Simulation summary

| Formula | Case | Functional | Remark | ¹⁷O quadrupolar coupling constant C_Q [MHz] | Asymmetry ηQ of the quadrupole coupling tensor |
|---|---|---|---|---|---|
| a-InGaZnO₄ cooled at a rate of 270 × 10¹² K/s | O atom (bonded to 1 Ga and 3 Zn; 3.82 Å from the defect) at interstitial H (charge -1; as a hydroxyl; nearest metals In at 2.5 Å, In at 2.5 Å, In at 2.8 Å, Zn at 2.8 Å and In at 3.0 Å) | r2SCAN | such values missed their lab check; a learned potential made the glass; metals trap two of the electrons, and in HSE06 such forms are almost never as stable as charge +1 | 1.90 | 0.74 |